Calculated properties

When PdNi2Ga (P4/mmm) ((110) plane strained biaxially by +0.8%) is calculated with revTPSS, the calculated bandgap energy is 0.00 eV.
When Ge2SnSSe2 (I4mm) is calculated with SevenNet-0 (machine-learned potential), the mean atomic volume is 25.0 Å3/atom.
When YTeH (P63/mmc) is calculated with PBEsol, the Debye temperature from elastic wave velocities is 375.9 K.
When Ti5In (P-62m) (+0.5% biaxial strain in the (0001) plane) is calculated with PBEsol, the mean atomic volume is 17.4 Å3/atom.